Computed values

| Crystal | Space group | Case | Theory | Remark | Result | experimental value |
|---|---|---|---|---|---|---|
| HgZnCl4 | - | 2D form | WC | - | ionisation energy 7.5 eV | - |
| Na3BP2 | P21/c | Ge substituting for P (site 2 of 2), 1 in 8 | PBE | - | theoretical max. energy gap near E_F 1.347 eV; theoretical gap between the highest occupied and lowest unoccupied levels 0.000 eV | - |
| Pb2Sn4Se3Te3 | P2/m | neutral Te-on-Pb antisite (next to 2 Se and 4 Te), 24-atom cell, from the pure elements | PBEsol | - | formation energy E_f 1.4 eV | - |
| V5B2Si | I4/mcm | - | PBEsol | - | density of electronic states g(E) within roughly 0.4 eV on either side of the Fermi level 0.446 states/eV per atom | - |
| LiBiSeTe(100) slab | Pmn2_1 | 8.9 Å film | rev-vdW-DF2 | - | electron affinity 4.3 eV | - |
| Cd2SbPS6 | Cm | 2D form, 1 layer | PBE+D3(BJ) | doubtful | ionisation energy 6.2 eV | - |
| monoclinic HfO2(010) slab | - | 10.4 Å film | PBE | doubtful: the cell's symmetry or starting geometry may have kept it from a lower structure | ionisation energy 3.7 eV | - |
| Pd4Se | P-421c | (001) surface, 5.6 Å film | r²SCAN | - | density of electronic states g(E) within roughly 0.2 eV on either side of the Fermi level 0.778 states/eV per atom | - |
| CaF2-type NiSi2 | - | Zn at the Ni position (Zn(Ni)), 12.5% Zn | RPBE | - | density of electronic states g(E) within roughly 0.4 eV on either side of the Fermi level 0.318 states/eV per atom | - |
| Al | Fm-3m | neutral vacancy (V(Al)), 27-atom cell | AM05 | doubtful: the k-mesh, or the interpolation on it, may be too coarse | density of electronic states g(E) within roughly 0.4 eV on either side of the Fermi level 0.364 states/eV per atom | - |
| Mn2FeCo2Ni7 | Pm | - | r²SCAN | - | density ρ 8.611 g/cm³; mean nearest-neighbour (NN) spacing 2.475 angstrom; a-axis length 5.015 angstrom; b-axis lattice constant 3.553 angstrom; cell length c 7.912 angstrom; interaxial angle β in the conventional cell 108.2 deg | - |
| orthorhombic Ti3Sn | - | - | PBE | - | atomic volume 18 A^3/atom | - |
| W2MoSi6 | Fmmm | neutral Si on the W site (Si(W)), 27-atom cell, from the pure elements | PBEsol | - | formation energy E_f 4.5 eV | - |
| rutile (TiO2) | - | (100) surface, 6.9 Å film | HSEsol | - | electron affinity 5.2 eV | TiO2 (rutile, P42/mnm): electron affinity = 4 eV (single crystal, derived from Au barrier height, assuming effective mass 9 m0, Au Schottky barrier) |
| stishovite (SiO2) | P4_2/mnm | (110) surface, 8.9 Å film | non-SCC DFTB (tight binding) | - | E_surf 0.7 J/m2 | SiO2 (phase not stated): mean surface energy = 0.287 J/m² |
| Pb2SnCd2S5 | R3m | - | LDA | - | theoretical minimum direct energy gap 0.508 eV | - |
| GaAl2Sb3 | P3m1 | neutral Ga on the Sb site (Ga(Sb)) (next to 1 Al and 3 Ga), 24-atom cell | PBE | - | average outward displacement of the defect's nearest neighbors -0.111 angstrom; maximum displacement of a host atom from its unrelaxed position 0.142 angstrom | - |
| Zr3TiTe8 | P2/m | - | PBE+D3(BJ) | - | formation energy per atom -0.8 eV atom⁻¹ | - |
| Ga5N2P2As | Cm | - | r²SCAN | - | density of electronic states g(E) within roughly 0.4 eV on either side of the Fermi level 0.051 states/eV per atom | - |
| MgTa2O6(001) slab | P4_2/mnm | 18.4 Å film | PBE0@PBE | - | electron affinity 3.7 eV | - |
| PbPTe3 | - | Se at the P position (Se(P)) in a sheet, 1 in 6 | r²SCAN | - | a-axis length 7.495 angstrom; thickness between the outermost atoms 3.869 angstrom; ⟨d⟩ from the doped site to its 4 NNs 2.736 angstrom; ΔA_atom/A_atom 0.825 % | - |
| Ir2NiSi6 | C2/m | neutral Ni-site vacancy (V(Ni)), 36-atom cell | PBEsol | - | density of electronic states g(E) within roughly 0.4 eV on either side of the Fermi level 0.289 states/eV per atom | - |
| Pb3CdTe4(11-20) slab | R-3m | 9.0 Å film | PBE | - | ionisation energy 4.4 eV | - |
| NbIrGe(010) slab | Pnma | 5.9 Å film | revPBE | - | theoretical E_gap 0.0 eV | - |